First-principles data

* W3N5 in C2: r2SCAN ΔH_f -0.3 eV/atom
* V2AuGe in I4/mmm: r2SCAN ΔH_f -0.2 eV/atom
* MgGeBi2 in P3m1: r²SCAN+rVV10 average volume per atom 30 Å3/atom
* PdCu4 in P42/m: r2SCAN bulk modulus B 168 GPa
* SrIn2GeO6 in P21/c: the learned potential PET-MAD, at its own relaxed structure and not DFT's MLIP-relaxed volume 14.14 Å3/atom, ML-potential energy of formation for structures optimised with the same potential -2.122 eV/atom, MLIP energy above competing phases (MLIP-relaxed structures) 90 meV per atom
* SrFeO(BO3) in Pnma, (100) slab: r²SCAN+U valence band maximum below the vacuum level 6.2 eV
* Ir4B in R-3m: r2SCAN ΔH_f 0.1 eV/atom
* TiTaB4 in Immm: r2SCAN modulus of rigidity 252 GPa, elastic modulus 586 GPa
* Co7B in Im-3m: r2SCAN average volume per atom 10 Å3/atom
* PSe2 in P21: r²SCAN+rVV10 bulk modulus B 15 GPa
* orthorhombic CaCl2 in Pnnm, (110) surface: r2SCAN valence band maximum below the vacuum level 8.0 eV
* Ca2NiCoN2 in P42/mnm: PBEsol average volume per atom 14 Å3/atom
* Ni3NbO6 in R3: r²SCAN+U (remark: the magnetic order is undecided) maximum magnetic moment on an individual atom 1.71 Bohr magnetons, spontaneous magnetization 0.11 T, absolute DOS spin polarization at E_F 100 %, energy change from FM to the most stable non-FM ordering -3 meV per magnetic atom
* MnVN in P4/nmm, double counting: following, bands: pbesol, kelvin: 600: PBEsol+DMFT at 600 K, paramagnetic DMFT-calculated electronic gap of the paramagnet 0.0 eV, effective mass enhancement from dynamical mean-field theory 2.02, Sommerfeld constant per formula unit calculated within DMFT 13.7 mJ/(mol K²), long-time μ_loc (DMFT) 1.09 Bohr magnetons, DMFT local moment μ_loc (instantaneous) 2.29 Bohr magnetons
* CsCe(BO3)(CN2) in P-1: r²SCAN+rVV10 bulk modulus B 54 GPa
* FeCo3 in P4/mmm: r²SCAN with spin-orbit coupling in second variation r2SCAN m_orb at the site with the largest local moment 0.045 Bohr magnetons
* CsBPO4F in P3: HSEsol ΔH_f -2.6 eV/atom
* SrTiNb2N5 in P21/m: r2SCAN ΔH_f -1.4 eV/atom
* Sc4In2O9 in P-3c1, (01-12) surface: r2SCAN valence band maximum below the vacuum level 5.8 eV
* Li2Ni5MnO8 in P42/mmc: r²SCAN+U net spin moment 0.0 μB/atom
* Cr7Ge in I4/mmm: r2SCAN net spin moment 0.3 μB/atom
* LiBa2Ge3 in P6/mmm: r2SCAN theoretical density 4.93 g/cc, energy above the convex hull of competing phases 31 meV per atom, cohesive energy 3.52 eV/atom, total density of states (TDOS) at E_F 0.35 per eV per atom
* Li3Te2 in C2: r2SCAN average volume per atom 25 Å3/atom
* LiV4TlC42S8 in P3: PBEsol (remark: the magnetic order is undecided) net spin moment 0.0 μB/atom